Calculated properties

Within r2SCAN with half a core hole, an O atom (neighbours Zn at 2.05 Å (which has 4 O), In at 2.12 Å (6 O), In at 2.15 Å (5 O), In at 2.31 Å (7 O)) in amorphous indium zinc oxide with an atomic In:Zn ratio of 1:1 (defect-free, melt-quenched sample 7, broadened by 1 eV, energy scale aligned to the experimental peak of ZnO) (remark: such values missed their lab check; a learned potential made the glass) is found to have an O K-edge absorption threshold (taken at a cross-section of 0.25 Mb) of 531.27 eV, an O K-edge XAS intensity-weighted average energy (IWAE, 528–548 eV) of 538.53 eV, an O K-edge XAS peak position (1st of 4 peaks) of 533.4 eV, an O K-edge absorption peak energy (2nd of 4 peaks) of 536.3 eV, a photon energy at the 3rd of 4 O K-edge absorption maxima of 539.7 eV and an energy position of peak 4 of 4 in the O K-edge X-ray absorption near-edge structure of 546.1 eV.